{"compound": "alpha-LiGaO2", "space_group": "R-3m, No. 166", "method": "r2SCANh", "heat of formation [eV per atom]": -2.20}
{"compound": "KUS3", "space_group": "P6_3/mmc, No. 194", "method": "an independent-particle absorption spectrum (r2SCAN, shifted to HSE06's gap)", "theoretical absorption onset offset E_onset − E_g [eV]": 0.21, "birefringence at a wavelength of 589 nm": 0.539, "refractive index at 589 nm": 3.15}
{"compound": "ordered SnTe0.2S0.8", "space_group": "Cmc2_1, No. 36", "method": "r2SCAN meta-GGA", "bulk modulus B [GPa]": 20}
{"compound": "PtPS", "space_group": "Pbcn, No. 60", "method": "r2SCAN meta-GGA", "mass per unit volume [g/cm³]": 7.39, "energy above the convex hull of competing phases [meV atom⁻¹]": -9, "cohesive energy [eV per atom]": 4.64}